Q: What does r2SCAN+U give for YBi2MnO6 [P1]?
A: The θ_CW is 2.8 K.

Q: What does r²SCAN give for RuPdGa2 [P4/mmm]?
A: The per-atom electron population of the occupied Ga(4p) states is 2.0 and the barycentre of the filled part of the Ga 4p band referenced to the Fermi energy is -4.74 eV.